| compound | symmetry | functional | result |
|---|---|---|---|
| C6H18Cl3InO3S3 | P-1 | HSE06 | calculated smallest valence-to-conduction band separation at the same k-point 5.58 eV; calculated fundamental gap including spin–orbit effects 5.55 eV |
| monoclinic Rb2ZrMo3O12 | C2/c | r2SCAN | average Bader charge of Rb 0.91 e; average Bader charge of Zr 2.76 e; average Bader charge of Mo 2.72 e; average Bader charge of O -1.06 e |
| Ti2RhPd | P4/mmm | r2SCAN | interband ε_2 at 3 eV 16; interband ε_2 at 5 eV 12 |
| AgCuHfSe3 | Cmcm | r2SCAN | mean atomic volume 20.7 A^3/atom |
| Ca2Pd6BAs | Pmmn | r2SCAN | L* (CIELAB colour) 74; color coordinate a* 3; CIE 1976 b* coordinate 3; chroma C* 4 |
| AgBr2 | C2/m | r2SCAN+rVV10 | average volume of silver atoms by Bader partitioning 18.3 Å^3; average volume of bromine atoms by Bader partitioning 31.7 Å^3 |
| hexagonal KTl | P63/mmc | r2SCAN | DOS(E_F) (with SOC) 0.07 per eV per atom |
| tetragonal CsTi2OSe2 | P4/mmm | HSE06 | calculated E_g 0.00 eV |
| Ta4Ru5In | P4/mmm | r2SCAN | worst-axis resistivity scaling figure of merit ρ_0 × λ 96.8 ×10⁻¹⁶ Ω m²; spin polarisation of the current 28 % |
| MgGa2Br4 | C2/m | r2SCAN+rVV10 shifted to the HSE06 gap | refractive index n along [010] at λ = 589 nm 2.22; 589 nm refractive index along an indicatrix axis inclined at 7° to a 2.23; refractive index (589 nm, nearly ⊥ ab plane) 2.59 |
| cubic V2MnIr | F-43m | r2SCAN | site-resolved magnetic moment (Mn) 3.49 μB; site-resolved magnetic moment (Ir) 0.15 μB |
| Pd5AgAs | P4/mmm | r2SCAN | closest Pd–As contact distance 2.48 Å; closest Pd–Ag contact distance 2.83 Å |